{"compound": "Mg3PbS4", "space_group": "R3m", "system": "at 4.5 GPa", "method": "DFT (PBEsol)", "theoretical smallest direct gap [eV]": 1.592}
{"compound": "HfZrO4", "space_group": "Pc", "system": "-1% biaxial strain in the (100) plane", "method": "MACE-MPA-0 (machine-learned potential)", "cell volume per atom [A^3/atom]": 11.9}
{"compound": "In2Ni9Y", "space_group": "P4/mbm", "method": "DFT (PBE)", "cell volume per atom [A^3/atom]": 13.6}
{"compound": "CsCl-type CuZr", "system": "+1% biaxial strain in the (111) plane", "method": "DFT (PBEsol)", "DOS near E_F (about ±0.2 eV) [states/eV per atom]": 1.360, "average Fermi velocity [10⁵ m/s]": 3.018, "strain energy per atom [meV per atom]": 1.831, "mean in-plane stress σ_∥ (positive = tensile) [GPa]": 1.865}